{"formula": "Mn3F8", "sg": "P2", "xc": "r²SCAN+U", "max. atomic moment [μ_B]": 4.14, "magnetization [T]": 1.06}
{"formula": "hexagonal Ge3Mn2Ni3", "sg": "P6_3/mcm, No. 193", "xc": "r²SCAN", "max. atomic moment [μ_B]": 3.69, "magnetization [T]": 0.82, "unsigned degree of spin polarisation at EF [%]": 11, "energy by which FM order is favored over the best competing order [meV per magnetic atom]": 25}
{"formula": "monoclinic FeLiO6Si2", "sg": "Cc, No. 9", "xc": "r²SCAN+U", "max. atomic moment [μ_B]": 3.85, "magnetization [T]": 0.00, "energy by which FM order is favored over the best competing order [meV per magnetic atom]": -13}
{"formula": "monoclinic MnV2O6 (manganese metavanadate)", "sg": "C2, No. 5", "xc": "r²SCAN", "max. atomic moment [μ_B]": 3.79, "magnetization [T]": 0.00, "energy by which FM order is favored over the best competing order [meV per magnetic atom]": -1}
{"formula": "triclinic NiO6Rb3", "sg": "P-1, No. 2", "xc": "r²SCAN+U", "remark": "the magnetic order is undecided", "max. atomic moment [μ_B]": 0.78, "magnetization [T]": 0.00, "energy by which FM order is favored over the best competing order [meV per magnetic atom]": -7}
{"formula": "monoclinic F5FeMn2O", "sg": "Cm, No. 8", "xc": "r²SCAN+rVV10", "max. atomic moment [μ_B]": 3.94, "magnetization [T]": 0.56, "energy by which FM order is favored over the best competing order [meV per magnetic atom]": -253}
{"formula": "cubic Ca3Fe2O12Si3", "sg": "Ia-3d, No. 230", "xc": "r²SCAN+U", "max. atomic moment [μ_B]": 4.07, "magnetization [T]": 0.00, "energy by which FM order is favored over the best competing order [meV per magnetic atom]": -6}
{"formula": "monoclinic CuNiO2", "sg": "C2/m, No. 12", "xc": "r²SCAN", "max. atomic moment [μ_B]": 1.55, "magnetization [T]": 0.00}